Simulation summary

Pd2B in No. 58, (110)-oriented surface, 13.8 Å thick | MGGAC | E_vac − EF: 4.32 eV
Co3Pd in Pm-3m, (111) surface, 6.2 Å film | PBEsol+DMFT | calculated band gap: 0.00 eV
SnGe8C in No. 160, (11-20)-oriented surface, 5.9 Å thick | DFT (r2SCAN) | E_vac − EF: 4.49 eV
Ra2ZrO4 in No. 139 | DFT (r2SCAN) | atomic volume: 17.9 A^3/atom
Na2MgZrSe4 in No. 10, neutral magnesium vacancy (V_Mg), 32-atom supercell | DFT (r2SCAN) | mean outward displacement of first-shell atoms from the defect site: 0.061 Å | maximum atomic displacement in the host lattice: 0.093 Å
ZnSi2O5 in No. 63, (001)-oriented surface, 9.7 Å thick | hybrid DFT (HSE06) | calculated lowest direct bandgap: 5.006 eV
Li4Y3LuPt4Ge4 in No. 215 | DFT (PBEsol) | atomic volume: 16.6 A^3/atom
RuIr in No. 164 | WC (remark: doubtful: it includes the strain energy of another functional's geometry) | ΔHf: -0.02 eV atom⁻¹